Calculated properties

At the PBE+D3(BJ) level, a neutral Se-on-Mo antisite (site 1 of 4) in Mo4SSe7 in Pm (24-atom cell) shows an average outward displacement of the defect's nearest neighbors of 0.093 Å and a largest displacement magnitude among host-lattice atoms of 0.200 Å.